Computed values

| formula | symmetry | case | functional | remark | result |
|---|---|---|---|---|---|
| InGeTe₃ | R3̄ | -4.5% biaxial strain in the (0001) plane, other dimensions held | PBEsol0 | doubtful | calculated direct gap E_g,dir 1.231 eV |
| TiSnPtS6 | R3 | - | TASK | - | harmonic mean of the directional hole effective masses 1.227 m₀ |
| Hf₉Ni₁₁ | I4/m | at 2 GPa | HSE12s | - | DOS within ~0.4 eV of E_F 0.458 states/eV per atom |
| IrInS₄ | P2/m | on the lattice of IrAuS4 | DFT (r2SCAN) | - | bulk elastic modulus 58 GPa |
| Ti₂MnIr₂NiAl₂ | P4̄m2 | - | DFT-PBEsol | - | E_form -0.8 eV per atom |
| 1T-VS₂ | - | - | vdW-DF-cx | - | DOS within ~0.2 eV of E_F 0.737 states/eV per atom; avg. Fermi velocity v_F 3.088 10⁵ m/s |
| La₂Pt₃Pd₄ | Fmmm | - | hybrid DFT (HSE06) | doubtful: it includes the strain energy of another functional's geometry | E_form -0.9 eV per atom |
| MgScTi₄Ni₆ | I4/mmm | -0.8% uniaxial strain along [110] | MACE-MPA-0 (machine-learned potential) | - | average volume per atom 14 Å³ per atom |